optPBE-vdW gives Ag9Li (space group Pmmm, no. 47) a calculated band gap of 0.00 eV.
LDA gives KBa2BiO5 (space group Immm, no. 71) (-1.5% equibiaxial strain in (010)) (remark: doubtful) a hole mass (harmonic mean over directions) of 1.715 m_e.
MACE-MPA-0+D3(BJ) (machine-learned potential) gives Mg2AgAlSe4 (space group I-42m, no. 121) a lowest optical phonon at the zone centre (negative if imaginary) of 36.46 cm⁻¹.
CAM-B3LYP predicts that CoGaB2O6 (space group R-3, no. 148) (moments aligned ferromagnetically) has a largest spin moment on one atom of 3.230 μB.